First-principles data

rev-vdW-DF2 run on 2-atom indium cluster supported on the bare (10-10) surface of wurtzite ZnO, unreacted with the surface (remark: the same calculation in r2SCAN+rVV10 missed its lab check; the heaped form may be barely stable, or a saddle) finished: energy of the heaped or upright form relative to the flat-lying form = 1.06 eV